compound; symmetry; case; theory; remark; result
an extra Ir atom in amorphous SiO2 of ordinary density, built by bond switching; -; mean over cells' lowest sites; HSE06 on r²SCAN geometries; "not checked against measurements; the glass is a bond-switching model; inside a band"; (+3/+2) charge transition level above the VBM -0.29 eV
cubic ordered Ga₀.₈₇₅Al₀.₁₂₅As; F4̄3m; Nb replacing Al, an ordered alloy; DD-RSH-CAM; "spin-orbit coupling matters here, and is left out; less sure for a partly filled d or f shell"; "(+1/0) charge transition level above the VBM 0.32 eV; (+1/0) charge transition level below the CBM 1.39 eV"
zircon (ZrSiO₄); -; Si vacancy defect, net spin 1 μB at charge -1 and 0 μB at charge -2, in a metastable form at charge -2; HISS; "one charge is never the lowest (negative U); this method missed its lab check"; "(-1/-2) charge transition level above the VBM 4.48 eV; (-1/-2) charge transition level below the CBM 2.93 eV"
zinc blende ZnS; -; H interstitial defect, net spin 1 μB at charge 0 and 0 μB at charge -1; r2SCAN; "one charge is never the lowest (negative U); this method missed its lab check"; "(0/-1) charge transition level above the VBM 1.24 eV; (0/-1) charge transition level below the CBM 1.47 eV"
cubic ordered In₀.₂₅Al₀.₇₅As; P4̄3m; Pt replacing Al, an ordered alloy; DD-RSH-CAM; "spin-orbit coupling matters here, and is left out; less sure for a partly filled d or f shell"; "(+1/0) charge transition level above the VBM 0.52 eV; (+1/0) charge transition level below the CBM 1.73 eV; (0/-1) charge transition level above the VBM 1.02 eV; (0/-1) charge transition level below the CBM 1.24 eV; (-1/-2) charge transition level above the VBM 1.77 eV; (-1/-2) charge transition level below the CBM 0.49 eV"
corundum (Al₂O₃); -; C replacing O, net spin 0 μB at charge +6 and 1 μB at charge +5, in a metastable form at charge +5; DD-r²SCAN; "it has rearranged away from the named sites; one charge is never the lowest (negative U); the same atoms are lower as another defect; an unsure charge correction"; "(+6/+5) charge transition level above the VBM 3.71 eV; (+6/+5) charge transition level below the CBM 6.44 eV"
cubic ordered Ga₀.₂₅Al₀.₇₅P; P4̄3m; Pd replacing Al, an ordered alloy; G0W0 from r²SCAN + r²SCAN relaxation energies; "less sure for a partly filled d or f shell; a charge may not be stable; a doubtful quasiparticle; not converged with the cell's size; not checked against measurements"; (+2/+1) charge transition level above the VBM 0.25 eV
4H-SiC; P63mc; Cl on C's site next to interstitial H, on the hexagonal site of C, net spin 1 μB at charge +1 and 0 μB at charge 0, in a metastable form at charge +1; HSE06; -; "(+1/0) charge transition level above the VBM 2.54 eV; (+1/0) charge transition level below the CBM 0.60 eV"
As_W in free-standing monolayer 2H-WS₂; -; -; r²SCAN+rVV10 + spin-orbit coupling; such values missed their lab check; "(-1/-2) charge transition level above the VBM 2.27 eV; (-1/-2) charge transition level below the CBM -0.56 eV; Fermi-level position of the -1/-2 charge-state transition, with the vacuum level as zero -3.45 eV"
quartz (SiO₂); P3₂21; C replacing O paired with a Li interstitial defect, in its lowest form at each charge; r2SCAN; not checked against measurements; "(0/-1) charge transition level above the VBM 3.52 eV; pressure coefficient of ε(0/-1) − EV 12 meV/GPa; pressure coefficient of the (0/-1) transition level relative to the conduction band, as depth below the CBM 81 meV/GPa"
O interstitial in amorphous In-Ga-O (In:Ga = 1:1); -; at a site where it rests at charge 0 as a peroxide ion, with O bonded to Ga at 1.89 Å, In at 2.21 Å, and O bonded to In at 2.15 Å, Ga at 2.27 Å, In at 2.37 Å; HSE06; "a learned potential made the glass; not checked against measurements, and a related check on crystals missed; one site in one model"; (0/-2) charge transition level above the VBM 1.36 eV
bixbyite In2O3; Ia-3; Br on O's site, net spin 1 μB at charge +2 and 0 μB at charge +1; DD-r²SCAN; the host itself traps this carrier about as well; "(+2/+1) charge transition level above the VBM 0.85 eV; (+2/+1) charge transition level below the CBM 2.67 eV"
orthorhombic ordered Mg₀.₅Zn₀.₅O; Pmc2₁; N interstitial defect, an ordered alloy; DD-RSH-CAM; "a lower state may be missing; the host's gap may be too wide; this method missed its lab check"; "(+3/+1) charge transition level above the VBM 2.02 eV; (+3/+1) charge transition level below the CBM 3.72 eV; (+1/0) charge transition level above the VBM 3.81 eV; (+1/0) charge transition level below the CBM 1.93 eV; (0/-1) charge transition level above the VBM 5.14 eV; (0/-1) charge transition level below the CBM 0.59 eV"
GaN; -; Be replacing Ga paired with a Ga vacancy defect, net spin 3 μB at charge -1 and 2 μB at charge -2, in a metastable form at charge -2; HSE06; the spin is unsure; "(-1/-2) charge transition level above the VBM 1.74 eV; (-1/-2) charge transition level below the CBM 1.47 eV"
single F adatom on a free-standing 2H-MoS₂ monolayer biaxially strained by −2% (compressive); -; -; r²SCAN+rVV10; such values missed their lab check; "(+1/0) charge transition level above the VBM 0.50 eV; (+1/0) charge transition level below the CBM 1.52 eV; Fermi-level position of the +1/0 charge-state transition, with the vacuum level as zero -5.60 eV; (0/-1) charge transition level above the VBM 1.12 eV; (0/-1) charge transition level below the CBM 0.91 eV; Fermi-level position of the 0/-1 charge-state transition, with the vacuum level as zero -4.98 eV"
YAG (Y3Al5O12); Ia-3d; Se on O's site; G0W0 from r²SCAN + r²SCAN relaxation energies; "an unsure finite-size correction; the host's gap may be too narrow; not converged with the cell's size; not checked against measurements"; (+4/+2) charge transition level above the VBM 2.17 eV
anatase TiO2; I41/amd; Zn on Ti's site, net spin 1 μB at charge -1 and 0 μB at charge -2; HSE06; one charge is never the lowest (negative U); "(-1/-2) charge transition level above the VBM 1.03 eV; (-1/-2) charge transition level below the CBM 2.64 eV"
baddeleyite (ZrO₂); -; Y replacing Zr paired with a H interstitial defect, in its lowest form at each charge; DD-r²SCAN; "the pair may not be bound; not checked against measurements"; "(0/-2) charge transition level above the VBM 4.65 eV; pressure coefficient of ε(0/-2) − EV 30 meV/GPa; pressure coefficient of the (0/-2) transition level relative to the conduction band, as depth below the CBM -28 meV/GPa"
monoclinic HfO2; P21/c; Ti on Hf's site next to a vacancy of O, on the O site with 3 Hf neighbours at a mean 2.08 Å, net spin 2 μB at charge 0 and 1 μB at charge -1, in a metastable form at charge -1; HISS; this method missed its lab check; "(0/-1) charge transition level above the VBM 5.19 eV; (0/-1) charge transition level below the CBM 1.39 eV"
inverse spinel SnZn₂O₄; P4₁22; Pd replacing Sn; r²SCAN with HSE06 band edges; "less sure for a partly filled d or f shell; the host's gap may be too narrow"; "(+1/0) charge transition level above the VBM 0.88 eV; (+1/0) charge transition level below the CBM 2.39 eV; (0/-1) charge transition level above the VBM 3.10 eV; (0/-1) charge transition level below the CBM 0.17 eV"
tetragonal ordered Ga₀.₅Al₀.₅Sb; P4̄m2; Mo interstitial defect, an ordered alloy; HSE06; "a lower state may be missing; spin-orbit coupling matters here, and is left out; less sure for a partly filled d or f shell; this method missed its lab check"; "(+1/0) charge transition level above the VBM 0.50 eV; (+1/0) charge transition level below the CBM 0.60 eV"
wurtzite AlN; P63mc; Be on Al's site next to Ti on Al's site, in its lowest form at each charge; r2SCAN; "its two charges lie on unlike sites or axes; one charge would lose its carrier to a band; not checked against measurements"; "(+1/0) charge transition level above the VBM -0.06 eV; pressure coefficient of ε(+1/0) − EV -18 meV/GPa; pressure coefficient of the (+1/0) transition level relative to the conduction band, as depth below the CBM 60 meV/GPa"
β-Ga₂O₃; -; Fe replacing Ga paired with Zn replacing Ga, in its lowest form at each charge; HSE06; "the spin is unsure; not checked against measurements"; "(+1/0) charge transition level above the VBM 0.65 eV; pressure coefficient of ε(+1/0) − EV 15 meV/GPa; pressure coefficient of the (+1/0) transition level relative to the conduction band, as depth below the CBM 31 meV/GPa"
cubic ordered ZnSe₀.₂₅S₀.₇₅; P4̄3m; B replacing Se, an ordered alloy; HSE06; "a charge may not be stable; an unsure finite-size correction; the host's gap may be too narrow"; "(+5/+3) charge transition level above the VBM 0.11 eV; (+5/+3) charge transition level below the CBM 2.93 eV"